First-principles data

Compound, System, Theory, Remark, Quadrupole coupling C_Q of ¹⁷O [MHz], Field-gradient asymmetry η
a-InGaZnO4 at a low density of 5.24 g/cm³, "O atom (bonded to 1 In and 2 Ga; 2.92 Å from the defect) at an O vacancy holding one H (charge -1; as H on metal; the missing O was bonded to 2 Ga and 1 Zn; nearest metals Ga at 1.4 Å, Ga at 1.4 Å, Zn at 1.9 Å, Ga at 3.8 Å and In at 3.8 Å)", r²SCAN, "such values missed their lab check; a learned potential made the glass; metals trap two of the electrons, and in HSE06 such forms are almost never as stable as charge +1", 5.85, 0.57